Simulation summary

formula & space group & functional & result \\
\hline
Pd4Eu3As4 & Pmmm & r2SCAN meta-GGA & EF-referenced center of mass of the occupied As 4s partial DOS -11.47 eV; As 4p orbital occupancy per atom 3.6; EF-referenced center of mass of the occupied As 4p partial DOS -3.47 eV \\
CoCuOS & P2_1/m & r2SCAN meta-GGA & electric field gradient (EFG) Vzz at copper nuclei -6.68 ×10²¹ V/m²; asymmetry parameter of the electric field gradient at Cu 0.44; magnitude of CQ(Cu) 35.6 MHz; maximum copper nuclear quadrupole resonance (NQR) frequency 18.4 MHz; electric field gradient (EFG) Vzz at cobalt nuclei 7.85 ×10²¹ V/m²; asymmetry parameter of the electric field gradient at Co 0.22 \\
Tl2TiI5Br & I4mm & r2SCAN+rVV10 & band center ε_5p − E_VBM of occupied I states -1.92 eV; Br 4p orbital occupancy per atom 5.3; band center ε_4p − E_VBM of occupied Br states -2.64 eV \\
PdRh2Mg2Sc5 & P4/mbm & r2SCAN meta-GGA & unscreened plasma energy of the conduction electrons 2.67 eV; smallest principal value of unscreened ħω_p 2.04 eV; lowest-energy plasmon 11.67 eV; −Re(ε)/Im(ε) at a wavelength of 633 nm 0.35; solar absorptivity of the opaque material 41 %; luminous transmittance of a 10 nm thick film 34 % \\
Ir2RhSc4 & R-3m & r2SCAN meta-GGA & plasma frequency 3.72 eV; root-mean-square Fermi velocity 4.09 ×10⁵ m/s; ρ0λ product 15.7 ×10⁻¹⁶ Ω m²; ωp,min 3.58 eV; largest intraband plasma frequency 3.99 eV; resistivity–mean free path product along the best axis 13.6 ×10⁻¹⁶ Ω m² \\
Sn4AgCu & C2/c & r2SCAN meta-GGA & electric field gradient (EFG) Vzz at copper nuclei -2.63 ×10²¹ V/m²; asymmetry parameter of the electric field gradient at Cu 0.07; magnitude of CQ(Cu) 14.0 MHz; maximum copper nuclear quadrupole resonance (NQR) frequency 7.00 MHz; electric field gradient (EFG) Vzz at silver nuclei 2.91 ×10²¹ V/m²; asymmetry parameter of the electric field gradient at Ag 0.88 \\
Ga3PdCa2 & Cm & r2SCAN meta-GGA & bulk modulus B0 64 GPa \\
Ga3Rh2La & Cmcm & r2SCAN meta-GGA & orbital-resolved DOS at EF for La 5d (eV⁻¹ per La atom) 0.69; orbital-resolved DOS at EF for La 4f (eV⁻¹ per La atom) 0.092; orbital-resolved DOS at EF for Rh 4d (eV⁻¹ per Rh atom) 0.45; orbital-resolved DOS at EF for Ga 4s (eV⁻¹ per Ga atom) 0.030; orbital-resolved DOS at EF for Ga 4p (eV⁻¹ per Ga atom) 0.30 \\
Y3SrSe4 & Cmmm & r2SCAN+rVV10 & CIE L* 66; a* 19; CIE 1976 b* coordinate 64; chroma (C*ab) 67 \\
CuNiCa2N & P4/mmm & r2SCAN meta-GGA & DOS(EF) 0.38 per eV per atom \\
TbNi(SO4)(OH)3 & Pnma & r2SCAN+U & S 3p orbital occupancy per atom 1.2; band center ε_3p − E_VBM of occupied S states -7.22 eV; O 2p orbital occupancy per atom 5.0; band center ε_2p − E_VBM of occupied O states -3.64 eV \\
IrV7 & I4/mmm & r2SCAN meta-GGA & DOS(EF) 0.89 per eV per atom \\